Calculations on a Zn atom (neighbours O at 1.94, 1.99, 2.04 and 2.35 Å; nearest metal Ga at 2.96 Å; 6.34 Å from the defect) at an O vacancy holding one H (charge 0; as H on metal; the missing O was bonded to 1 In, 2 Ga and 1 Zn; nearest metals Ga at 1.8 Å, In at 2.5 Å, Ga at 2.6 Å, Zn at 2.6 Å and Zn at 3.3 Å) in low-density amorphous InGaZnO4 (5.53 g/cm³) with r2SCAN meta-GGA (remark: a learned potential made the glass; it may ionize in a larger cell; this form is never the stable one in HSE06) yield a l = 0 component of the spin population in the atom's PAW augmentation sphere of 0.004 electrons, a spin-up minus spin-down p occupancy of the atom's PAW sphere of 0.000 electrons and a d-orbital spin population in the atom's PAW sphere of 0.001 electrons.